Computed values

crystal; space group; theory; remark; E_f [eV per atom]; expt.
PtRh₂YB; P4/mmm; optB88-vdW; doubtful: it includes the strain energy of another functional's geometry; -0.87; -
V2CrCo6Al3; Immm; PBEsol; -; -0.37; -
AgSb; Amm2; SevenNet-l3i5 (machine-learned potential); doubtful: it relaxed to a cell whose proportions differ from the given one's by over 8%; 0.12; -
MoNa₂O₂S₂; C2/c; r2SCAN; -; -1.58; -
Li6YLuAs4; C2/m; r2SCAN; -; -1.14; -
indium monochloride; Cmcm; r2SCAN+rVV10; -; -0.99; InCl (P213): formation enthalpy -0.965 eV/atom (298 K)
Rh₅Pt; P6̄2m; HSE06; doubtful: it includes the strain energy of another functional's geometry; 0.11; -
Cd₃Se₂Te; C2; PET-OMat-S+D3(BJ) (machine-learned potential); -; -0.43; -